Calculated properties

three-Ga-backed N dangling-bond trap near Si3N4 on polar-face GaN, 0.8 Å into the GaN from interface 2, the N face, (000-1), of GaN against Si3N4, total charge +1, reaction: N-H + H on an anion → bare N + H2 by HISS (remark: one path at one site in one model; more than one step, with one saddle converged; a lower spin state wasn't relaxed; not checked against measurements) => transition state (TS) energy with the zero set at the non-interacting neutral dangling bond, gas-phase H2 and GaN valence-band-edge hole -0.46 eV